formula, case, theory, remark, electric quadrupole coupling constant C_Q of the O-17 nucleus [MHz], quadrupolar asymmetry
"InGaZnO₄ (amorphous, quench rate = 3 K/ps)", "O atom (bonded to 2 In and 1 Zn; 4.00 Å from the defect) at an O vacancy (charge +2; the missing O was bonded to 3 Ga; nearest metals Ga at 1.7 Å, Ga at 2.1 Å, Ga at 2.7 Å, Ga at 2.7 Å and In at 3.3 Å)", r2SCAN, such values missed their lab check; a learned potential made the glass; includes a lasting rearrangement of the glass, 6.15, 0.32